{"formula": "BaSrI₂Cl₂", "sg": "R3m", "xc": "rev-vdW-DF2", "remark": "doubtful: the cell and its end members may not have kept one structure", "BaSrCl₄–BaSrI₄ mixing energy (R3̄m endmembers as reference) [meV per atom]": 66.27}